Zr3Ti3Ge2P in P-62m
functional: PET-OMat-S (machine-learned potential)
remark: without LO-TO splitting
top zone-centre optical mode: 412 cm⁻¹

ScPtZn in P-62m
functional: vdW-DF-cx
mean density of states in a window of roughly ±0.2 eV centred on EF: 0.754 states/eV per atom

KCuCl2 (potassium copper chloride) in R-3m, (0001) biaxial strain, ε = +1%
functional: r2SCAN
(0001) out-of-plane strain: -0.796 %

Ru-Au-Al compound Ru2AuAl3 in P4/mmm, in the unit cell of Ru2CuAl3
functional: PBEsol
electron-phonon resistivity at 300 K: 5.4 μΩ cm

HgInSbSe in R3m
functional: PBEsol
modulus of rigidity (Hill average): 17.30 GPa
Hill-averaged Young's modulus: 45.92 GPa
C11: 69.54 GPa
C12: 31.04 GPa
C13: 29.36 GPa
C33: 80.19 GPa

PbCd3Se3Te in Pmm2, (010) biaxial strain, ε = -3%
functional: r2SCAN+rVV10
average volume per atom: 31.8 A^3/atom

ZrTaSn2S8 (zirconium tantalum tin sulfide) in C2/m
functional: PBEsol
bulk modulus B0: 37 GPa

Sc3S2 (scandium sulfide) in R-3m, uniaxial strain ε = +1.2% along [0001]
functional: PBEsol
ρ × λ parallel to the c axis: 16.61 10⁻¹⁶ Ω m²
energy relative to the unstrained structure: 0.966 meV atom⁻¹
applied uniaxial stress (σ > 0 for tension): 1.380 GPa

V-Mn-Al-Ga compound V3Mn6Al2Ga in Immm
functional: r2SCAN
remark: doubtful
magnetic moment: 1.07 μB/atom

PtNi2Si2 (platinum nickel silicide) in P4/mbm
functional: PBEsol
remark: without LO-TO splitting
top zone-centre optical mode: 422 cm⁻¹

GaPSSe3 in P1
functional: LDA
remark: doubtful: it includes the strain energy of another functional's geometry
ΔHf: -0.29 eV/atom

Mo-Pt compound MoPt5 in Cmmm, in the unit cell of FePt5
functional: LDA
mean density of states in a window of roughly ±0.2 eV centred on EF: 1.082 states/eV per atom

Al-Ti-Zn-Ga compound AlTiZnGa in Pmmm
functional: mBEEF
mean density of states in a window of roughly ±0.2 eV centred on EF: 0.291 states/eV per atom
average vF: 6.590 10⁵ m/s

NiPtBi2 in P-3m1
functional: r2SCAN
min. optical phonon freq. at Γ (imag. as negative): 89.80 cm⁻¹

PtTeSe in P3m1
functional: HSE06
mean density of states in a window of roughly ±0.2 eV centred on EF: 0.206 states/eV per atom
average vF: 4.531 10⁵ m/s

CaY2InN (calcium yttrium indium nitride) in P4/mmm
functional: OFR2
average volume per atom: 22.1 A^3/atom

ordered SrZr0.5Ti0.5O3 in C2/m, (001) biaxial strain, ε = +0.8%
functional: PBEsol
energy relative to the unstrained structure: 1.501 meV atom⁻¹
average in-plane stress (tensile positive): 2.347 GPa

CaPbSe2 (calcium lead selenide) in P4/mmm, in the unit cell of SrPbSe2
functional: r2SCAN
remark: doubtful
one-third of the trace of the high-frequency dielectric tensor: 9.944
directionally averaged long-wavelength refractive index: 3.154

GaBrI2 in Cm
functional: BEEF-vdW
ΔHf: -0.83 eV/atom

Sr2HfS4 in Pbam, +1% uniaxial strain along [010]
functional: GW (G0W0@HSE06)
calculated direct gap Eg,dir: 2.976 eV

Cs2PdF6 (cesium palladium fluoride) in P-3m1, under 10 GPa pressure
functional: HSE06
calculated bandgap energy: 4.27 eV

Ca2SnTe3 (calcium tin telluride) in Immm
functional: HSE06
calculated bandgap energy: 1.54 eV

SrLaAgS3 (strontium lanthanum silver sulfide) in C2/m
functional: PBEsol
bulk modulus B0: 57 GPa

half-Heusler CuMgBi in F-43m
functional: LDA
ΔHf: -0.13 eV/atom